First-principles data

InSb2Te4 [R-3m]; PBEsol + spin-orbit coupling; highest phonon energy: 19 meV